- Pt₂Ag (space group P2/m): GGA-PBEsol V/N 15.4 A^3/atom
- Al₂GeO₅ (space group Pnnm): PBEsol+D3(BJ) electron effective mass m* 0.40 mₑ
- FeNb₂S₆, isolated sheet: GGA-PBEsol lattice constant a 3.224 Å, lattice parameter b 17.46 Å, thickness between the outermost atoms 3.587 Å
- Fe₂NiGa (space group I4/mmm), mercury incorporated on the gallium sublattice, site fraction 1/9: GGA-PBEsol lattice constant a 3.493 Å, unit-cell parameter c 7.570 Å, mean dopant–neighbour distance over the 12 closest atoms 2.597 Å, per-atom volume change ΔV/V_0 1.857 %